Task: estimate the DFT (r2SCAN) result for In3AgBa2Ge4 (P-4m2, no. 115).
Answer: absorptive part of the interband relative permittivity at 3 eV 16 and absorptive part of the interband relative permittivity at 5 eV 6.1

Task: estimate the DFT (r2SCAN) result for Sc8C3O3N (R-3m, no. 166).
Answer: absorptive part of the interband relative permittivity at 3 eV 6.7 and absorptive part of the interband relative permittivity at 5 eV 6.9

Q: What does DFT (r2SCAN) give for Rh5Ti4Y (P4/mmm, no. 123)?
A: The absorptive part of the interband relative permittivity at 3 eV is 19 and the absorptive part of the interband relative permittivity at 5 eV is 12.

Task: estimate the DFT (r2SCAN) result for ordered Ta0.5Nb0.5Al3 (P4/mmm, no. 123).
Answer: absorptive part of the interband relative permittivity at 3 eV 33 and absorptive part of the interband relative permittivity at 5 eV 15